formula & case & method & remark & thermochemical threshold at 0 K [eV] \\
\hline
the gas-phase dissociative ionization e⁻ + SnCl2(PMe3) → SnCl(PMe3)⁺ + Cl + 2 e⁻ & - & B2GP-PLYP-D3(BJ)//ωB97X-D3(BJ) & not checked against measurements & 9.87 \\
the gas-phase ion-pair formation e⁻ + ZnH(OEt) → Zn(OEt)⁺ + H⁻ + e⁻ & - & ωB97M-V//ωB97X-D3(BJ) & not checked against measurements & 10.88 \\
the gas-phase dissociative electron attachment e⁻ + Si2H3 → SiH2⁻ + SiH & parent molecule: disilenyl radical & ωB97M-V//ωB97X-D3(BJ) & not checked against measurements & 1.36 \\
gas-phase dissociative electron attachment e⁻ + Zr(NH2)3(NMe2) → Zr(NH2)2(NMe2)⁻ + NH2 & - & B2GP-PLYP-D3(BJ)//ωB97X-D3(BJ) & not checked against measurements & 4.04 \\
gas-phase dissociative electron attachment e⁻ + PH2(NEt2) → PH(NEt2)⁻ + H & - & PBE0-D3(BJ)//ωB97X-D3(BJ) & not checked against measurements & 2.31 \\
the gas-phase dissociative electron attachment e⁻ + CHF2Cl → CHFCl + F⁻ & - & B2GP-PLYP-D3(BJ)//ωB97X-D3(BJ) & not checked against measurements & 1.59 \\
the gas-phase dissociative ionization e⁻ + IrClBr → IrBr + Cl⁺ + 2 e⁻ & - & r2SCAN-D4//ωB97X-D3(BJ) & not checked against measurements & 17.19 \\
the gas-phase dissociative ionization e⁻ + InCl2(AsH3) → InCl2 + AsH3⁺ + 2 e⁻ & - & CCSD(T)//ωB97X-D3(BJ) & not checked against measurements & 10.03 \\
F⁻ + TaF$_{3}$(OH)⁺ ion-pair channel of gas-phase TaF$_{4}$(OH) under electron impact & - & ωB97M-V//ωB97X-D3(BJ) & not checked against measurements & 9.66 \\
the gas-phase dissociative electron attachment e⁻ + AlMe(OiPr) → AlMe + OiPr⁻ & - & r2SCAN-D4//ωB97X-D3(BJ) & not checked against measurements & 1.89 \\
loss of Cl⁻ from CFCl$_{2}$Br on gas-phase electron attachment to leave neutral CFClBr & - & B2GP-PLYP-D3(BJ)//ωB97X-D3(BJ) & not checked against measurements & -0.42 \\
production of OH⁻ plus PtO(OH) by dissociative attachment of a free electron to vapor-phase PtO(OH)$_{2}$ & - & B2GP-PLYP-D3(BJ)//ωB97X-D3(BJ) & not checked against measurements; spin-contaminated & 0.91 \\